Simulation summary

Al (aluminum) in Fm3̄m, cleavage fracture on a (111) plane decorated with Cr_Al substitutional defects, 3.63 Cr per nm² or 1 per 4 primitive cells of the plane, neutral cell, cut between atomic planes 2.30 Å apart
functional: r2SCAN
remark: not checked against measurements
relaxed W_sep (total for the two surfaces): 1.984 J/m²

Cu (copper) in Fm3̄m, cleavage fracture on a (111) plane decorated with In_Cu substitutional defects, 4.52 In per nm² or 1 per 4 primitive cells of the plane, neutral cell, cut between atomic planes 2.06 Å apart
functional: RPBE on rescaled r2SCAN geometries
remark: not checked against measurements
relaxed W_sep (total for the two surfaces): 1.491 J/m²